PBEsol+DMFT predicts that MnRh2Sb in I4/mmm has a largest paramagnetic-state d-shell local moment at long times of 3.822 μ_B and a max. instantaneous d moment of 3.929 μ_B. PBEsol+DMFT gives bismuth cobalt oxide (BiCoO₃) in Pnma a largest paramagnetic-state d-shell local moment at long times of 0.885 μ_B and a max. instantaneous d moment of 1.369 μ_B. PBEsol+DMFT gives Ta₄Mo intermetallic in I4/mmm a largest paramagnetic-state d-shell local moment at long times of 0.097 μ_B, a max. instantaneous d moment of 1.721 μ_B and a quasiparticle mass enhancement of 1.023. PBEsol+DMFT gives carbon-site chlorine (site 2 of 3) in titanium carbide (Ti₈C₅) in R3̄m (doped with 20% chlorine) a largest paramagnetic-state d-shell local moment at long times of 0.120 μ_B and a max. instantaneous d moment of 1.585 μ_B. PBEsol+DMFT gives neutral phosphorus on the arsenic site in Zr₂NiAsP in P6₃/mmc (supercell size: 30 atoms) a largest paramagnetic-state d-shell local moment at long times of 0.021 μ_B and a max. instantaneous d moment of 0.968 μ_B. PBEsol+DMFT gives selenium-site phosphorus (next to 3 Cu and 1 Mn) in copper manganese tungsten selenide (Cu₆MnWSe₈) in P4̄m2 (1 out of 16) a largest paramagnetic-state d-shell local moment at long times of 3.634 μ_B and a max. instantaneous d moment of 3.846 μ_B. PBEsol+DMFT gives neutral selenium on the palladium site (next to 6 Se) in palladium selenide (Pd₃Se₄) in R3̄m (supercell size: 28 atoms) a largest paramagnetic-state d-shell local moment at long times of 0.031 μ_B and a max. instantaneous d moment of 0.959 μ_B. PBEsol+DMFT predicts that zinc-site silver in Rh₄NiZnIn₂ intermetallic in P4/mmm (1 out of 4) has a largest paramagnetic-state d-shell local moment at long times of 0.762 μ_B and a max. instantaneous d moment of 1.161 μ_B.